Calculations on monoclinic MnNi2Se3 (space group P2_1/m, monoclinic) with r2SCAN+rVV10 yield a density of 6.00 g/cm³, an energy above competing phases of 110 meV/atom, a cohesive energy of 4.00 eV/atom and a states at Fermi level of 0.53 per eV per atom.

Calculations on monoclinic InZnAgS3 (space group Cm, monoclinic) with r2SCAN yield a density of 4.66 g/cm³, an energy above competing phases of 21 meV/atom and a cohesive energy of 3.28 eV/atom.